r²SCAN run on intermetallic LaMg₂Pd in Cmcm finished: Fermi velocity = 4.06 10⁵ m/s
r²SCAN run on ZrPdSb in Pnma finished: Fermi velocity = 3.42 10⁵ m/s